[hybrid DFT (HSE06)] BaAu₂Ga₂ in I4/mmm, #139 (remark: without LO-TO splitting): ω_max(Γ) = 162 cm^-1
[HSE12] Ni₂As in Fm3̄m, #225: volume = 13.0 Å3/atom
[DFT (r2SCAN)] CaAg2La in Fm-3m: ρ(300 K) = 26.0 μΩ·cm
[DFT (r2SCAN)] In₂AlAs₃ in P3m1, #156: volume = 26.5 Å3/atom